When mu-Co<sub>7</sub>Nb<sub>6</sub> (R-3m, rhombohedral) is calculated with PBEsol+DMFT, the largest lasting moment of a d shell in the paramagnet is 0.386 μB, the largest instantaneous moment of a d shell is 1.751 μB and the mass enhancement of the quasiparticles is 1.330. When Ni<sub>4</sub>Pt (I4/m, tetragonal) (+2.4% biaxial strain in (001), no Poisson relaxation) is calculated with PBEsol+DMFT, the largest lasting moment of a d shell in the paramagnet is 0.362 μB, the largest instantaneous moment of a d shell is 1.056 μB and the mass enhancement of the quasiparticles is 2.197. When Co<sub>2</sub>AsO<sub>6</sub> (P-31m, trigonal) is calculated with PBEsol+DMFT, the largest lasting moment of a d shell in the paramagnet is 0.417 μB, the largest instantaneous moment of a d shell is 1.317 μB and the mass enhancement of the quasiparticles is 1.603. We ran PBEsol+DMFT on CoFeMn<sub>2</sub>C<sub>4</sub> (I-4, tetragonal) (under uniaxial strain of -1.2% in the [001] direction) and found that its largest lasting moment of a d shell in the paramagnet is 0.630 μB, its largest instantaneous moment of a d shell is 1.941 μB and its mass enhancement of the quasiparticles is 1.800. When Ni<sub>4</sub>InCo (Pm, monoclinic) is calculated with PBEsol+DMFT, the largest lasting moment of a d shell in the paramagnet is 1.224 μB, the largest instantaneous moment of a d shell is 1.713 μB and the mass enhancement of the quasiparticles is 2.884. When Al<sub>12</sub>Cr (Im-3, cubic) (using the CrPd<sub>12</sub> cell parameters) is calculated with PBEsol+DMFT, the largest lasting moment of a d shell in the paramagnet is 0.240 μB, the largest instantaneous moment of a d shell is 1.921 μB and the mass enhancement of the quasiparticles is 1.081. We ran PBEsol+DMFT on rock-salt niobium monocarbide (+1.6% biaxial strain parallel to (110)) and found that its largest lasting moment of a d shell in the paramagnet is 0.088 μB, its largest instantaneous moment of a d shell is 1.655 μB and its mass enhancement of the quasiparticles is 1.060. We ran PBEsol+DMFT on Ru<sub>3</sub>CoMn<sub>2</sub>Ca<sub>3</sub>P<sub>6</sub> (F222, orthorhombic) and found that its largest lasting moment of a d shell in the paramagnet is 0.563 μB, its largest instantaneous moment of a d shell is 1.972 μB and its mass enhancement of the quasiparticles is 1.389. We ran PBEsol+DMFT on NbVBr6 (Fm-3m) and found that its largest lasting moment of a d shell in the paramagnet is 2.939 μB and its largest instantaneous moment of a d shell is 3.041 μB. We ran PBEsol+DMFT on Ag<sub>3</sub>Co<sub>4</sub> (I4/mmm, tetragonal) and found that its largest lasting moment of a d shell in the paramagnet is 1.115 μB, its largest instantaneous moment of a d shell is 1.698 μB and its mass enhancement of the quasiparticles is 3.449. We ran PBEsol+DMFT on ordered Mg<sub>0.5</sub>Zn<sub>0.5</sub>CuO<sub>2</sub> (Pmm2, orthorhombic) (Pmm2 chemical order, 100% hetero-pairs) and found that its largest lasting moment of a d shell in the paramagnet is 0.868 μB and its largest instantaneous moment of a d shell is 0.942 μB. When CoMn<sub>3</sub>Y<sub>2</sub>Si<sub>4</sub> (P-4m2, tetragonal) is calculated with PBEsol+DMFT, the largest lasting moment of a d shell in the paramagnet is 2.031 μB and the largest instantaneous moment of a d shell is 2.645 μB. We ran PBEsol+DMFT on Cr<sub>2</sub>VZr<sub>2</sub>N<sub>5</sub> (R3m, rhombohedral) (using the Ti<sub>2</sub>VCr<sub>2</sub>N<sub>5</sub> cell parameters) and found that its largest lasting moment of a d shell in the paramagnet is 1.767 μB and its largest instantaneous moment of a d shell is 2.361 μB. When MnAu2Ag6 (P-1) (+1% uniaxial strain along [100]) is calculated with PBEsol+DMFT, the largest lasting moment of a d shell in the paramagnet is 3.838 μB and the largest instantaneous moment of a d shell is 3.913 μB. When AlTiB<sub>4</sub> (P6/mmm, hexagonal) (-3% biaxial strain parallel to (11-20)) is calculated with PBEsol+DMFT, the largest lasting moment of a d shell in the paramagnet is 0.068 μB, the largest instantaneous moment of a d shell is 1.558 μB and the mass enhancement of the quasiparticles is 1.058. When VGaSe<sub>4</sub> (P2<sub>1</sub>2<sub>1</sub>2, orthorhombic) is calculated with PBEsol+DMFT, the largest lasting moment of a d shell in the paramagnet is 0.853 μB, the largest instantaneous moment of a d shell is 2.038 μB and the mass enhancement of the quasiparticles is 1.645. When Heusler FeCo<sub>2</sub>Ge is calculated with PBEsol+DMFT, the largest lasting moment of a d shell in the paramagnet is 2.575 μB and the largest instantaneous moment of a d shell is 2.762 μB. We ran PBEsol+DMFT on Mn3Pt (P-4m2) and found that its largest lasting moment of a d shell in the paramagnet is 2.951 μB and its largest instantaneous moment of a d shell is 3.287 μB. When Ru<sub>4</sub>AgIr<sub>2</sub> (Imm2, orthorhombic) (P = 6 GPa) is calculated with PBEsol+DMFT, the largest lasting moment of a d shell in the paramagnet is 0.191 μB, the largest instantaneous moment of a d shell is 1.594 μB and the mass enhancement of the quasiparticles is 1.150. We ran PBEsol+DMFT on Pb<sub>2</sub>VTiS<sub>8</sub> (P-3m1, trigonal) (using the TiVSn<sub>2</sub>S<sub>8</sub> cell parameters) and found that its largest lasting moment of a d shell in the paramagnet is 1.021 μB, its largest instantaneous moment of a d shell is 1.968 μB and its mass enhancement of the quasiparticles is 1.798. We ran PBEsol+DMFT on AlNi<sub>2</sub>Hf<sub>2</sub>As (I-42d, tetragonal) and found that its largest lasting moment of a d shell in the paramagnet is 0.027 μB and its largest instantaneous moment of a d shell is 1.013 μB. When PtCoMnTi (Pmmm, orthorhombic) is calculated with PBEsol+DMFT, the largest lasting moment of a d shell in the paramagnet is 2.897 μB and the largest instantaneous moment of a d shell is 3.219 μB. We ran PBEsol+DMFT on BiNiRhSrSb (P4/nmm, tetragonal) (+6.75% shear deformation between [100] and [001]) and found that its largest lasting moment of a d shell in the paramagnet is 0.111 μB, its largest instantaneous moment of a d shell is 1.130 μB and its mass enhancement of the quasiparticles is 1.170. We ran PBEsol+DMFT on FeNi<sub>3</sub> (I4/mmm, tetragonal) (using the Ni<sub>3</sub>Al cell parameters) and found that its largest lasting moment of a d shell in the paramagnet is 2.504 μB and its largest instantaneous moment of a d shell is 2.735 μB. We ran PBEsol+DMFT on V<sub>3</sub>BaO<sub>8</sub> (C2/m, monoclinic) (+2% biaxial strain parallel to (001)) and found that its largest lasting moment of a d shell in the paramagnet is 0.926 μB and its largest instantaneous moment of a d shell is 1.530 μB. When BiGaRh<sub>2</sub>Nb<sub>2</sub> (I-42d, tetragonal) is calculated with PBEsol+DMFT, the largest lasting moment of a d shell in the paramagnet is 0.000 μB and the largest instantaneous moment of a d shell is 1.731 μB. We ran PBEsol+DMFT on Al<sub>2</sub>PtRu (Cmcm, orthorhombic) and found that its largest lasting moment of a d shell in the paramagnet is 0.069 μB, its largest instantaneous moment of a d shell is 1.355 μB and its mass enhancement of the quasiparticles is 1.079. When Ni<sub>2</sub>RuCo (Pmm2, orthorhombic) (chemically ordered, P4mm) is calculated with PBEsol+DMFT, the largest lasting moment of a d shell in the paramagnet is 0.517 μB, the largest instantaneous moment of a d shell is 1.575 μB and the mass enhancement of the quasiparticles is 1.829. When ZnAuNi<sub>2</sub> (P4/mmm, tetragonal) is calculated with PBEsol+DMFT, the largest lasting moment of a d shell in the paramagnet is 0.235 μB, the largest instantaneous moment of a d shell is 0.973 μB and the mass enhancement of the quasiparticles is 1.972. We ran PBEsol+DMFT on V<sub>5</sub>C<sub>3</sub>P<sub>2</sub> (R-3m, rhombohedral) and found that its largest lasting moment of a d shell in the paramagnet is 0.201 μB, its largest instantaneous moment of a d shell is 1.765 μB and its mass enhancement of the quasiparticles is 1.209. When NiPtCo<sub>4</sub>Fe<sub>4</sub> (Amm2, orthorhombic) is calculated with PBEsol+DMFT, the largest lasting moment of a d shell in the paramagnet is 2.078 μB and the largest instantaneous moment of a d shell is 2.511 μB. When Ag<sub>3</sub>RhLa<sub>4</sub> (Pmm2, orthorhombic) is calculated with PBEsol+DMFT, the largest lasting moment of a d shell in the paramagnet is 0.005 μB, the largest instantaneous moment of a d shell is 1.187 μB and the mass enhancement of the quasiparticles is 1.007.